Calculations on Hf1 Mo1 N2 W2 (P4mm) with SevenNet-0 (machine-learned potential) yield a shear modulus (Hill average) of 81.82 GPa, a Young's modulus (Hill average) of 223.2 GPa, an elastic constant C11 of 335.8 GPa, an elastic constant C12 of 245.4 GPa, an elastic constant C13 of 220.2 GPa and an elastic constant C33 of 423.7 GPa.